{"formula": "Au4Y3", "sg": "R-3", "xc": "DFT-r2SCAN", "density of states within about 0.4 eV of the Fermi energy [states/eV per atom]": 0.575}